HISS run on zinc-blende AlAs in F-43m, vacancy of As, net spin 1 μB at charge +2 and 0 μB at charge +1 (remark: one charge is never the lowest (negative U)) finished: mass-weighted displacement ΔQ between the charge states (+2/+1) = 4.21 amu^½ Å, largest displacement of an atom between the charge states (+2/+1) = 0.35 Å